{"formula": "the reaction Co(Me-amd)* + H* → Co* + HMe-amd* on Al/Co-terminated CoAl(110)", "case": "HMe-amd: N,N'-dimethylacetamidine, Me-amd: N,N'-dimethylacetamidinate", "xc": "harmonic transition-state theory on rev-vdW-DF2", "remark": "this method missed its lab check on barriers; the program warned about an electronic state", "common logarithm of the rate constant of the forward reaction in s⁻¹ per site, at 200 °C and unit coverages": -1.2, "common logarithm of the rate constant of the forward reaction in s⁻¹ per site, at 300 °C and unit coverages": 1.4, "common logarithm of the rate constant of the forward reaction in s⁻¹ per site, at 400 °C and unit coverages": 3.2, "log10 of the reverse reaction rate per site in s⁻¹ at unit coverages and 300 °C": 6.7}